Computed values

When AcZnPa2N5 in I4/mcm is calculated with r²SCAN, the Zn 3d orbital occupancy per atom is 9.9, the normalized first moment of the occupied Zn 3d projected density of states about the VBM is -6.48 eV, the Ac 6d orbital occupancy per atom is 1.3, the normalized first moment of the occupied Ac 6d projected density of states about the VBM is -2.76 eV, the Ac 5f orbital occupancy per atom is 0.4 and the normalized first moment of the occupied Ac 5f projected density of states about the VBM is -2.31 eV.
We ran r²SCAN on Ni2GaGe3 in C222_1 and found that its average QTAIM charge of Ni is -0.35 e, its average QTAIM charge of Ga is 0.46 e and its average QTAIM charge of Ge is 0.08 e.
When La2RhAs2 in P6_3/mmc is calculated with r²SCAN+rVV10, the CIE 1976 lightness is 67, the a* is 0.00, the CIELAB b* (+ yellow, − blue) is 6 and the chroma in the CIE L*a*b* colour space is 6.
We ran r²SCAN on Cu6GeSi in P4/mmm and found that its real part of the dielectric constant at a wavelength of 633 nm is -19 and its imaginary part of the relative permittivity at 633 nm is 6.8.
We ran r²SCAN+U+rVV10 on Fe2PtCl8 in C2/m and found that its conduction-band effective mass is 27.00 m₀.
We ran r²SCAN+rVV10 on RbSrCl3 in Pnma and found that its average QTAIM charge of Rb is 0.87 e, its average QTAIM charge of Sr is 1.62 e and its average QTAIM charge of Cl is -0.83 e.
We ran r²SCAN+rVV10 on Ba2LaInTe4 in P2/m and found that its elastic stiffness C44 is 28.5 GPa, its elastic stiffness C55 is 29.2 GPa, its elastic stiffness C66 is 18.8 GPa, its elastic stiffness C15 is -15.3 GPa, its elastic stiffness C25 is 12.7 GPa and its elastic stiffness C35 is -1.0 GPa.
When La4RuN in C2/m is calculated with r²SCAN+rVV10, the EFG tensor eigenvalue Vzz for Ru is 9.52 ×10²¹ V/m², the Ru quadrupolar asymmetry parameter ηQ is 0.13, the Ru quadrupolar coupling constant CQ (absolute value) is 106 MHz, the highest Ru NQR frequency is 31.7 MHz, the EFG tensor eigenvalue Vzz for N is -2.52 ×10²¹ V/m² and the N quadrupolar asymmetry parameter ηQ is 0.04.
We ran r²SCAN on Au5Zn2 in Ibam and found that its interband ε2 averaged over 800–2500 nm is 53.
We ran r²SCAN+rVV10 on RbKAg2Br4 in I222 and found that its hole effective mass along b is 0.46 m₀, its mh* along a is 0.49 m₀ and its hole effective mass along c is 2.0 m₀.
We ran r²SCAN+rVV10 on LaHBrF in R-3m and found that its EFG tensor eigenvalue Vzz for La is 5.11 ×10²¹ V/m², its La quadrupolar asymmetry parameter ηQ is 0.00, its La quadrupolar coupling constant CQ (absolute value) is 25.4 MHz, its highest La NQR frequency is 5.45 MHz, its EFG tensor eigenvalue Vzz for H is -0.42 ×10²¹ V/m² and its H quadrupolar asymmetry parameter ηQ is 0.00.
We ran r²SCAN+rVV10 shifted to the HSE06 gap on MgZnSe2 in Pmn21 and found that its photon energy at which the direct absorption coefficient reaches 1 μm⁻¹ is 3.06 eV, its calculated onset–gap separation (E_onset − E_gap) is 0.04 eV, its photon energy at which the direct absorption coefficient reaches 10 μm⁻¹ is 4.10 eV, its direct absorption coefficient at 589 nm is 0.00 per μm and its ideal solar conversion efficiency of a 0.5 micron thick PV cell without phonon-assisted absorption is 3.9 %.
We ran r²SCAN+U on BaTi3(BO3)4 in C2 and found that its EFG tensor eigenvalue Vzz for Ba is -7.84 ×10²¹ V/m², its Ba quadrupolar asymmetry parameter ηQ is 0.90, its Ba quadrupolar coupling constant CQ (absolute value) is 44.7 MHz and its highest Ba NQR frequency is 25.2 MHz.
When Ca2MnGaS5 in Cmc2_1 is calculated with r²SCAN, the average QTAIM charge of Ca is 1.54 e, the average QTAIM charge of Mn is 1.32 e, the average QTAIM charge of Ga is 1.32 e and the average QTAIM charge of S is -1.14 e.
When Rb3Be2F8 in R-3m is calculated with r²SCAN, the calculated band gap Eg of the nonmetallic spin channel is 8.57 eV.
When Pt2P in Cmc2_1 is calculated with r²SCAN, the DOS at EF is 0.25 per eV per atom.
We ran r²SCAN on Sc5HfPd6 in Immm and found that its energy width ΔE of the hyperbolic window is 0.00 eV and its interband ε2 averaged over 800–2500 nm is 11.
When Tl5AcSe4 in C2/m is calculated with HSE, the calculated direct gap Eg^dir is 1.67 eV, the calculated SOC-corrected band gap is 0.81 eV and the calculated minimum direct band gap with spin-orbit coupling is 1.41 eV.
We ran r²SCAN on MgPtGa5 in P4/mmm and found that its bulk modulus is 84 GPa.
We ran r²SCAN+rVV10 on Tl2SnTe5 in I4/mcm and found that its reflectance at 450 nm is 45 %, its reflectance at 550 nm is 45 %, its reflectance at 633 nm is 44 % and its reflectance at 650 nm is 43 %.
We ran r²SCAN on ZrAg4 in I4/m and found that its Zr 4d orbital occupancy per atom is 3.3, its zirconium 4d band centre (filled states only, Fermi level at zero) is -2.60 eV, its Ag 4d orbital occupancy per atom is 9.8 and its silver 4d band centre (filled states only, Fermi level at zero) is -5.57 eV.
We ran r²SCAN on TaNi2Pd in I4/mmm and found that its Ta 5d orbital occupancy per atom is 4.0, its tantalum 5d band centre (filled states only, Fermi level at zero) is -3.37 eV, its Ni 3d orbital occupancy per atom is 8.8, its nickel 3d band centre (filled states only, Fermi level at zero) is -2.11 eV, its Pd 4d orbital occupancy per atom is 9.2 and its palladium 4d band centre (filled states only, Fermi level at zero) is -4.27 eV.
We ran r²SCAN+U on Tl2MnPuCl8 in P-1 and found that its site-projected magnetic moment of Mn is 4.43 Bohr magnetons and its site-projected magnetic moment of Pu is 3.90 Bohr magnetons.
When Sr2PtAgIn4 in Amm2 is calculated with r²SCAN, the unscreened Drude plasma energy is 4.30 eV, the minimum Drude plasma frequency over polarization directions is 3.80 eV, the lowest plasmon frequency is 10.85 eV, the −Re(ε)/Im(ε) at a wavelength of 633 nm is 0.08, the percentage of solar radiation absorbed by an opaque slab is 39 % and the daylight transmittance of a 10 nm film is 26 %.
We ran HSE on Ag4BeF6 in Cc and found that its calculated electronic band gap is 2.34 eV.
We ran r²SCAN+rVV10 shifted to the HSE06 gap on CdZn2Cl6 in C2/c and found that its nb(589 nm) is 1.74, its n(589 nm) nearly ⊥ ab is 1.76 and its refractive index at 589 nm in a direction 8° from the a axis is 1.81.
When Mg5PdAu2In2 in P4/mbm is calculated with r²SCAN, the DOS at EF is 0.30 per eV per atom.
When Nd2TeO6 in P2_12_12_1 is calculated with r²SCAN (remark: 4f levels left out), the calculated direct gap Eg^dir is 4.00 eV, the calculated SOC-corrected band gap is 3.94 eV and the calculated minimum direct band gap with spin-orbit coupling is 4.00 eV.
When MgPd2Au2 in C2/m is calculated with r²SCAN, the DOS at EF is 0.31 per eV per atom.
We ran r²SCAN+rVV10 on C10H12Cl2N2 in P2_1/c and found that its Cl quadrupolar coupling constant CQ (absolute value) is 4.67 MHz and its highest Cl NQR frequency is 2.35 MHz.
When Sr2PtAg3 in Cm is calculated with r²SCAN, the plasma frequency ωp is 3.72 eV, the square root of the mean-square Fermi velocity is 6.35 ×10⁵ m/s, the ρ·λ is 23.9 ×10⁻¹⁶ Ω m², the lowest plasma frequency ωp is 3.36 eV, the Drude plasma energy (maximum over directions) is 4.12 eV and the electrical resistivity times electron mean free path (ρ·λ) for transport along the best axis is 19.3 ×10⁻¹⁶ Ω m².
We ran r²SCAN+U on Ba2CoNpO6 in Fm-3m and found that its average QTAIM charge of Ba is 1.60 e, its average QTAIM charge of Co is 1.44 e, its average QTAIM charge of Np is 2.71 e and its average QTAIM charge of O is -1.22 e.